When ZrNF (space group P42/mmc) is calculated with SevenNet-0 (machine-learned potential), the total energy with respect to the F-43m-ordered phase is 150.6 meV per atom.
When Ca5Ni9As7 (space group P-6, #174) is calculated with PBE, the lattice constant a is 10.17 angstrom and the c-axis length is 3.958 angstrom.